DFT results

- B2GaP3 [I-4m2]: PBE ΔE_f -0.23 eV per atom
- Nb2SnC MAX phase [P63/mmc]: PBEsol 300 K lattice-scattering resistivity in the basal plane 12.19 micro-ohm cm, phonon resistivity ρ_ph parallel to c at room temperature 25.61 micro-ohm cm, total EPC strength λ 0.404, electron MFP at room temperature 7.807 nm; vs experiment: resistivity = 57.7 μΩ cm (211 MAX phase, 300 K)